Computed values

| compound | case | functional | QTAIM atomic charge of N in the ground state [e] | change in N Bader charge relative to the perfect crystal [e] |
|---|---|---|---|---|
| beta-Si3N4 | P(Si)-P(Si) associate, charge -2, atom: N with 1 P at 1.53 Å and 1 Si at 1.66 Å, 1.5 Å from the defect | r2SCAN | -2.12 | 0.19 |